Simulation summary

We ran SevenNet-l3i5+D3(BJ) (machine-learned potential) on InGaS3 (space group R3c) and found that its mean atomic volume is 20.3 Å³/atom.